DFT results

[DFT-HSE06] potassium lithium arsenide (K2LiAs) (space group R3m), in the K2LiP lattice (remark: doubtful: it relaxed to a cell whose proportions differ from the given one's by over 8%): theoretical smallest direct gap = 0.473 eV
[HSE12] SrMgNiGa (space group R3m): volume = 23.5 Å³/atom
[DFT-r2SCAN] Al2B3N5 (space group R3m): volume = 7.7 Å³/atom
[optB88-vdW] YSI (space group R-3m): volume = 31.3 Å³/atom